Computed values

Task: estimate the PET-MAD-S 1.6 (machine-learned potential) result for TiNb3C2Ge2 (P3m1).
Answer: bulk modulus 170 GPa